First-principles data

r²SCAN+SOC gives BiCe2N (P4/nmm, tetragonal) a density of states within about 0.2 eV of the Fermi level of 1.393 states/eV per atom, a largest spin moment on one atom of 0.915 μB and a largest orbital moment on one atom, in size of 0.224 μB.
DFT-PBEsol predicts that Ag4SbSn (P4/mmm, tetragonal) (remark: doubtful) has a density of states within about 0.2 eV of the Fermi level of 0.315 states/eV per atom.